[DFT-PBE] Cl2HfN2Zr, Te substitutional on Cl (TeCl) (next to 3 Hf and 3 N) in a sheet, 1/8 substitution (remark: doubtful): work function = 6.05 eV
[DFT-r2SCAN] Se4VZr [Pc] (remark: doubtful: it includes the strain energy of another functional's geometry): formation energy = -1.02 eV/atom